We ran GW (G0W0@PBEsol) on OsGe (P213) and found that its theoretical min. direct gap is 0.690 eV.